According to DFT-PBE, Ga2AlSbAs2 (#6) has an elastic Debye temperature of 305.2 K. According to r²SCAN+rVV10, HfSnP2Br2 (#6) has a density of states within about 0.2 eV of the Fermi level of 0.263 states/eV per atom. According to DFT-PBE, Ag2CO3 (#15) has a mean electron effective mass of 0.93 electron masses. According to DFT-PBEsol, ordered Zn0.75Cd0.25Te (#186) has a mean electron effective mass of 0.08 electron masses. At the DFT-PBE level, Sn3Pb3Si2 (#156) (uniaxial strain ∥ [1-100]: -1%) shows a volume of 34.5 Å³ per atom. According to DFT-r2SCAN, LiBiTeO6 (Imma) has a volume of 15.4 Å³ per atom. At the DFT-PBE level, ordered MgTe0.5S0.5 (#123) shows an elastic constant C33 of 111.0 GPa, an elastic constant C44 of 35.98 GPa, a Poisson's ratio (Hill average) of 0.229, a longitudinal speed of sound in a polycrystal of 5.256 km/s, a transverse speed of sound in a polycrystal of 3.115 km/s and an elastic Debye temperature of 363.8 K. At the DFT-PBE level, TaVCSi (R3m) shows a lattice constant a of 3.037 Å, a lattice constant c of 19.49 Å, a density of 8.704 g/cm³, a mean distance to the nearest neighbour of 2.227 Å, a shortest distance from Si to its first shell of neighbours of 2.680 Å and a longest distance from Si to its first shell of neighbours of 3.037 Å.